* Pb4CdSTe4 in R3m, #160: HSE12s+SOC cell volume per atom 31.3 A^3/atom
* Ta2WCo in Fm-3m, #225, at the lattice parameters of Ta2WRu: AM05 magnetic moment per atom 0.25 Bohr magnetons per atom
* FrPtH2 in Cmcm, #63: r²SCAN (remark: doubtful: the cell may not be fully relaxed; without LO-TO splitting) highest optical phonon frequency at Γ 1648 cm^-1
* Mg6ZrTe8 in Fm-3m, #225: PBE0 theoretical band gap 1.48 eV
* Zr2CN in P4mm, #99: SCAN electronic density of states near the Fermi level (within about 0.4 eV) 0.242 states/eV per atom
* LaTaN2Se in P4mm, #99: HSE06 theoretical smallest direct gap 1.467 eV
* SrCa5O6 in C2/m: MACE-MPA-0+D3(BJ) (machine-learned potential) cell volume per atom 14.3 A^3/atom
* NbB4 in P63/mmc, #194: HISS+SOC cell volume per atom 8.6 A^3/atom
* PdAl3 in P21/m, #11: OFR2 cell volume per atom 15.2 A^3/atom
* MgZnCd5O7 in Cm: r²SCAN average nearest-neighbor distance around Zn (CN = 4) 1.986 Å, average nearest-neighbor distance around Cd (CN = 4) 2.194 Å
* InMoO4F in C2/m, at 1.5 GPa: GGA-PBEsol ε(0) 6.5
* Cu3Sn4 in C2/m, on the lattice of Au3Sn4: HSE06 (remark: without LO-TO splitting) highest optical phonon frequency at Γ 130 cm^-1
* RuIr5 in Cmmm, #65, +3% (001) biaxial strain: SevenNet-l3i5 (machine-learned potential) strain energy E_s 25.08 meV atom⁻¹, mean in-plane stress (negative in compression) 8.468 GPa
* W2Ge in P-3m1, #164: BEEF-vdW ρλ perpendicular to the c-axis 13.38 10⁻¹⁶ Ω m², ρλ product along [001] 6.101 10⁻¹⁶ Ω m²
* Sc5SbAs4 in Immm, #71: LDA (remark: doubtful: it includes the strain energy of another functional's geometry) formation energy from the elements -1.36 eV/atom
* K2PbHfTe4 in P2/m, #10, at 0.5 GPa: PET-OMAD-S (machine-learned potential) lowest zone-center optical phonon frequency (negative if imaginary) 33.07 cm^-1
* Mo2SiGe in Cmmm, #65: WC (remark: doubtful: it includes the strain energy of another functional's geometry) formation energy from the elements 0.05 eV/atom
* ScSbF6 in C2/m, #12: SevenNet-0 (machine-learned potential) lowest zone-center optical phonon frequency (negative if imaginary) -28.30 cm^-1
* CsCdTlF4 in I4mm, #107: r2SCAN+D3(BJ) cell volume per atom 19.9 A^3/atom
* Mg2CdZnTe4 in Amm2, #38: r²SCAN lowest zone-center optical phonon frequency (negative if imaginary) 31.89 cm^-1, direction-averaged lattice contribution to the thermal conductivity at 300 K 6.286 W/m·K, isotropic average of the lattice thermal conductivity tensor at 300 K in the absence of isotopic disorder 6.468 W/m·K
* Pb5C4Ge in I-4m2, +0.5% biaxial strain in the (001) plane: r²SCAN lowest zone-center optical phonon frequency (negative if imaginary) 31.10 cm^-1
* TaGaSeCl4 in C2, #5, uniaxial strain ε = -3% along [100]: rVV10 strain energy E_s 1.561 meV atom⁻¹, σ_uniaxial (tensile > 0) -0.591 GPa
* CdSnAs2 in P-4m2, #115: GGA-PBEsol cell volume per atom 28.0 A^3/atom
* TiCuZnAl in Pmmm, #47: WC electronic density of states near the Fermi level (within about 0.2 eV) 0.700 states/eV per atom, average v_F 3.585 10⁵ m/s